formula, symmetry, theory, remark, result
SrGe₄O₉, #5, HSE06, without LO-TO splitting, highest zone-center phonon 909 cm⁻¹
ScInWO6, P-31c, r2SCAN+D3(BJ)-ATM, -, volume 11.9 Å³ per atom